{"formula": "wolframite-type MgMoO4", "sg": "P2/c", "case": "Ru substituting for Mg, 1 in 4", "xc": "OFR2", "remark": "doubtful: it includes the strain energy of another functional's geometry", "substitution energy [eV]": 4.99}
{"formula": "In3Au4Sb3Bi2", "sg": "Cm", "case": "neutral antisite antimony on the indium sublattice (site 1 of 3), 36-atom cell, from the pure elements", "xc": "DFT-HSE06", "remark": "doubtful: it includes the strain energy of another functional's geometry", "energy of formation [eV]": 0.85}
{"formula": "BaPtGa3", "sg": "I4mm", "case": "(100) surface, 13.4 Å film", "xc": "PET-MAD-S 1.6 (machine-learned potential)", "specific surface energy [J/m^2]": 0.83}
{"formula": "Nb6Mn5Ru", "sg": "Immm", "case": "(001) surface, 6.5 Å film", "xc": "DFT-HSE06", "remark": "doubtful", "workfunction [eV]": 4.24}
{"formula": "SrAs2Se3S", "sg": "P1", "xc": "TM", "volume [Å^3/atom]": 27.4}
{"formula": "WRh2Cu", "sg": "I4/mmm", "case": "(100) surface, 7.7 Å film", "xc": "r2SCAN+SOC", "specific surface energy [J/m^2]": 2.82}
{"formula": "LaWO4", "sg": "C2/c", "xc": "PET-OMAD-S (machine-learned potential)", "K_0 [GPa]": 120}
{"formula": "(100) TiCu2 surface", "sg": "Cmcm", "case": "15.7 Å film", "xc": "DFT-r2SCAN", "DOS within ~0.4 eV of E_F [states/eV per atom]": 0.824}
{"formula": "Co9PdB4P2", "sg": "P1", "case": "close pair", "xc": "DFT-PBEsol", "DOS within ~0.4 eV of E_F [states/eV per atom]": 0.919, "spin polarisation in the vicinity of the Fermi level [%]": -18.22, "net μ_spin per cell [μB]": 5.242, "maximum site-projected spin moment [μB]": 0.551, "E(pair) − E(isolated defects) [eV]": -0.608}
{"formula": "(100) Mg7Sn surface", "sg": "I4/mmm", "case": "4.5 Å film", "xc": "DFT-r2SCAN", "workfunction [eV]": 3.71}
{"formula": "Zr5CoSb3", "sg": "P63/mcm", "case": "substitutional tantalum impurity at the zirconium site (17-fold site), 1 in 20", "xc": "DFT-r2SCAN", "lattice constant a [Å]": 8.604, "c-axis length [Å]": 5.758, "⟨d_NN⟩ (dopant site, 2-fold coordination) [Å]": 2.466, "ΔV/V (per-atom volumes) [%]": -0.763}
{"formula": "Ca2Bi2TeSe3Br2", "sg": "Cm", "xc": "DFT-PBEsol", "volume [Å^3/atom]": 31.0}
{"formula": "(11-20) SrNiGe2 surface", "sg": "R-3m", "case": "8.0 Å film", "xc": "DFT-HSE06", "workfunction [eV]": 3.56}
{"formula": "CsSr2BiO5", "sg": "Immm", "xc": "GW (G₀W₀@r2SCAN)", "median optical transition energy [eV]": 9.842}
{"formula": "Ca2Ni2Zn", "sg": "Immm", "case": "neutral Ca-on-Zn antisite, 40-atom cell", "xc": "vdW-DF2", "DOS within ~0.4 eV of E_F [states/eV per atom]": 0.515}
{"formula": "NbVCo2Ge2", "sg": "Pm", "case": "substitutional nickel impurity at the cobalt site (site 1 of 8), 1 in 16", "xc": "MACE-MPA-0+D3(BJ) (machine-learned potential)", "substitution energy [eV]": 0.26}
{"formula": "ordered In3Se1.5S2.5", "sg": "R3m", "case": "substitutional phosphorus impurity at the sulfur site (site 1 of 3), 1 in 10", "xc": "r2SCAN+D4+SOC", "DOS within ~0.4 eV of E_F [states/eV per atom]": 0.153}
{"formula": "NiSeS5F2", "sg": "P1", "xc": "rev-vdW-DF2", "electron effective mass [m0]": 1.20}
{"formula": "Be2Nb3", "sg": "P4/mbm", "case": "substitutional manganese impurity at the niobium site (12-fold site), 1 in 18", "xc": "DFT-HSE06", "remark": "doubtful: it includes the strain energy of another functional's geometry", "substitution energy [eV]": 1.81}
{"formula": "Na3LiMn2Br4Cl4", "sg": "Pm", "xc": "SCAN", "remark": "doubtful: it includes the strain energy of another functional's geometry", "E_f [eV/atom]": -1.75}
{"formula": "SrBPO5", "sg": "P3121", "case": "neutral hydrogen interstitial, 24-atom cell", "xc": "DFT-PBEsol", "net μ_spin per cell [μB]": 1}
{"formula": "Pt2S2SeTe", "sg": "P3m1", "case": "neutral selenium vacancy (site 1 of 2), 36-atom cell", "xc": "rVV10", "DOS within ~0.4 eV of E_F [states/eV per atom]": 0.318}
{"formula": "ordered Zr0.8Ti0.2C", "sg": "C2/m", "case": "substitutional scandium impurity at the zirconium site (site 1 of 2), 1 in 12", "xc": "DFT-r2SCAN", "DOS within ~0.4 eV of E_F [states/eV per atom]": 0.168}
{"formula": "Ca2Rh3AlSi4", "sg": "P-4m2", "case": "neutral rhodium vacancy (5-fold site), 30-atom cell, from the pure elements", "xc": "DFT-HSE06", "remark": "doubtful: it includes the strain energy of another functional's geometry", "energy of formation [eV]": 2.40}
{"formula": "ScAgSn2Se4", "sg": "P2/m", "case": "substitutional cobalt impurity at the silver site, 1 in 4", "xc": "DFT-r2SCAN", "remark": "doubtful: the cells may differ in a second way, such as a distortion that only some of them made, so their differences needn't come from the stated change", "lattice constant a [Å]": 7.101, "b lattice parameter [Å]": 4.042, "c-axis length [Å]": 7.283, "⟨d_NN⟩ (dopant site, 6-fold coordination) [Å]": 2.832, "ΔV/V (per-atom volumes) [%]": 0.307}
{"formula": "W2Pt4Ni3", "sg": "C2/m", "xc": "DFT-r2SCAN", "DOS within ~0.2 eV of E_F [states/eV per atom]": 0.444}
{"formula": "SnSi2Ge6C", "sg": "Cm", "xc": "MACE-MPA-0 (machine-learned potential)", "Hill-averaged shear modulus G_H [GPa]": 30.19, "polycrystalline Young's modulus (Hill) [GPa]": 78.59, "Γ-point frequency of the computational cell's topmost phonon branch [cm^-1]": 467.9, "energy relative to the composition-weighted average of SnSi8C and SnGe8C in their Cm forms [meV atom⁻¹]": 13.71, "polycrystalline Poisson's ratio ν (Hill average)": 0.301, "H_V (empirical estimate) [GPa]": 4.559}
{"formula": "alpha-WO3", "sg": "P4/ncc", "xc": "DFT-PBEsol", "calculated width of the largest electronic gap close to E_F [eV]": 1.036, "calculated electronic gap between occupied and empty levels [eV]": 1.036, "measured": "WO3 (phase not stated): band gap = 2.8 eV (orthorhombic)"}
{"formula": "La2Ru3Ni", "sg": "R-3m", "xc": "SevenNet-l3i5 (machine-learned potential)", "elastic stiffness constant C44 [GPa]": 19.44, "polycrystalline Poisson's ratio ν (Hill average)": 0.461}
{"formula": "(100) CsAgS3 surface", "sg": "C2/c", "case": "11.2 Å film", "xc": "DFT-HSE06", "calculated energy gap [eV]": 0.18}
{"formula": "SrHf3N4", "sg": "P63/mmc", "case": "neutral interstitial strontium, 48-atom cell, from the pure elements", "xc": "optPBE-vdW", "remark": "doubtful: it includes the strain energy of another functional's geometry", "energy of formation [eV]": 10.34}
{"formula": "(100) HfNb2Ga2 surface", "sg": "P4/mbm", "case": "7.0 Å film", "xc": "vdW-DF-C09", "remark": "doubtful: it includes the strain energy of another functional's geometry", "specific surface energy [J/m^2]": 2.87}